formula & symmetry & case & theory & remark & result \\
\hline
hafnium nickel gallium antimonide Hf2Ni2GaSb & I-42d & - & HSE06 & - & cell volume per atom 17.5 A^3/atom \\
Sc4AsTe4 & I4/m & - & r²SCAN & - & E_form -1.40 eV atom⁻¹ \\
Sc2NO & C2/c & (001) face, 6.7 Å thin film & r2SCAN+D3(BJ) & - & density of electronic states g(E) within roughly 0.2 eV on either side of the Fermi level 0.314 states/eV per atom \\
NbFeNi2 & I4/mmm & Zr substituting for Nb, 1 in 9 & r²SCAN & - & lattice constant a 3.662 Å; length of lattice vector c 7.476 Å; ⟨d⟩ from the doped site to its 12 NNs 2.646 Å; atomic volume change ΔΩ/Ω0 0.790 % \\
intermetallic WMoIrAg & Pmma & (001) face, 9.8 Å thin film & PBEsol & - & density of electronic states g(E) within roughly 0.2 eV on either side of the Fermi level 1.016 states/eV per atom \\
Ta2WSn & Ama2 & - & HSEsol & doubtful: it includes the strain energy of another functional's geometry & mixing energy relative to W3Sn and Ta3Sn in the Pm-3n structure -90.01 meV atom⁻¹ \\
Rb4RhO4 & C2/m & - & r²SCAN & - & E_form -1.32 eV atom⁻¹ \\
Nb2MoGe6 & C222 & - & PBEsol & - & lowest ω_opt(Γ) (< 0 if imaginary) 105.9 1/cm \\
Ba3Al2GeSi & C2/c & - & MACE-MPA-0 (machine-learned potential) & - & E_form -0.43 eV atom⁻¹ \\
Pd5HgP & P4/mmm & - & LDA (VWN) & - & density of electronic states g(E) within roughly 0.4 eV on either side of the Fermi level 0.436 states/eV per atom \\
Bi5SbSe2Te7 & P1 & neutral Bi interstitial, 30-atom cell, from the pure elements & r2SCAN+D3(BJ) & - & defect formation energy 2.18 eV \\
intermetallic NiAgCu5 & R3m & (11-20) face, 3.9 Å thin film & PBEsol & - & computed Eg 0.00 eV \\
LiPoO2Br & P21/m & (010) face, 6.1 Å thin film & HSEsol & doubtful: it includes the strain energy of another functional's geometry & specific surface energy 0.46 J/m2 \\
MgSbSe2Br & - & (110) film, about 11 Å thick (on the ordered crystal's own axes), with Cl for the outermost Br & HSE06 & - & E_vac − E_VBM 6.19 eV \\
copper zinc fluoride CuZnF5 & C2/c & Cl substituting for F (site 1 of 3), substituted fraction x = 1/20 & PBEsol & not the ground state; doubtful: the moment doesn't fit the electron count, so bands are partly filled on this k-mesh & density of electronic states g(E) within roughly 0.4 eV on either side of the Fermi level 0.314 states/eV per atom; spin polarization ratio near the Fermi energy 25.98 %; net spin magnetisation per cell 4.165 Bohr magnetons; maximum local spin moment 0.756 Bohr magnetons \\
Sc4As3Se & Pm-3m & - & PBEsol & - & density of electronic states g(E) within roughly 0.4 eV on either side of the Fermi level 0.260 states/eV per atom \\
ZrNbAlC & P-6m2 & neutral H interstitial, 32-atom cell, from the pure elements & PET-OMAD-S (machine-learned potential) & - & defect formation energy -0.44 eV \\
InAlNSb & P3m1 & - & PBEsol & doubtful & average Fermi velocity 4.007 10⁵ m/s \\
gallium sulfide Ga3S4 & I41/amd & neutral vacancy on the Ga sublattice (4-fold site), 28 atoms/cell & PBEsol & - & average outward displacement of the defect's nearest neighbors 0.004 Å; maximum displacement of a host atom from its unrelaxed position 0.168 Å \\
YScGa2N4 & P2/m & neutral Y vacancy, 32-atom cell & r²SCAN & - & net spin magnetisation per cell 3 Bohr magnetons; maximum local spin moment 0.364 Bohr magnetons \\
RbInPo & Cmcm & (001) surface, 8.3 Å film & r²SCAN & - & nearest-neighbor distance averaged over all atoms 3.293 Å; separation of the film's two opposite outermost atomic planes 5.779 Å; shortest interatomic distance 3.039 Å \\
intermetallic MoCuAl10 & P-1 & - & HSE06 & - & density of electronic states g(E) within roughly 0.4 eV on either side of the Fermi level 0.410 states/eV per atom \\
Ag3GaAl2 & Pmmn & neutral Al vacancy, 24-atom cell, from the pure elements & r²SCAN & doubtful & defect formation energy 0.56 eV \\
Te3As4 & C2/m & - & r2SCAN+D3(BJ) & - & density of electronic states g(E) within roughly 0.4 eV on either side of the Fermi level 0.189 states/eV per atom \\
titanium niobium silicide TiNbSi4 & C2/m & - & HSEsol & - & computed Eg 0.00 eV \\
TiAuZn2 & F-43m & - & BEEF-vdW & - & density of electronic states g(E) within roughly 0.2 eV on either side of the Fermi level 0.519 states/eV per atom; average Fermi velocity 3.869 10⁵ m/s \\
radium lutetium molybdenum oxide Ra2LuMoO6 & Fm-3m & (110) face, 11.8 Å thin film & PBEsol & - & density of electronic states g(E) within roughly 0.2 eV on either side of the Fermi level 0.522 states/eV per atom \\
Ga2GeTe & I-42d & - & TASK & - & computed Eg 1.22 eV \\
intermetallic WCo2Ni & I-4m2 & - & r²SCAN & - & density of electronic states g(E) within roughly 0.4 eV on either side of the Fermi level 0.728 states/eV per atom; spin polarization ratio near the Fermi energy -7.66 %; maximum local spin moment 1.482 Bohr magnetons \\
lanthanum yttrium selenide La4YSe5 & I4/mmm & (110) face, 11.9 Å thin film & LDA & - & computed Eg 0.00 eV \\
strontium magnesium zinc germanide SrMgZn2Ge2 & - & (11-20)-oriented film, around 9 Å in thickness, indices relative to the ordered structure's axes, outermost Zn exchanged for In & MS1 & - & computed Eg 0.00 eV \\
lanthanum cobalt nickel arsenide LaCoNiAs2 & Cmme & P substituting for As (4-fold site), substituted fraction x = 1/12 & HSE06 & - & substitution energy E_sub -0.50 eV \\